Q: What does AM05 give for lead at the bismuth position (PbBi) in AgBiF4 [I4_1md, no. 109] (1/4 substitution)?
A: The total spin moment ms of the cell is 0.999 μB and the maximum local spin moment is 0.316 μB.